{"compound": "α-cristobalite SiO2(101) slab bearing 4.9 single silanols (≡Si-OH) per square nanometer of surface", "system": "band of the bend of OH bonded to Hf and Si (one mode per cell) at the reacting site after the step O-Hf(OMe)3* + H2O → O-Hf(OH)(OMe)2* + MeOH (earlier: Hf(OMe)4 monomer binds at O-H and loses OMe as MeOH), 1.6 nm² supercell", "method": "PBEsol", "remark": "not checked against measurements; the product may have lower forms", "out-of-plane IR intensity per cell [km/mol]": 33}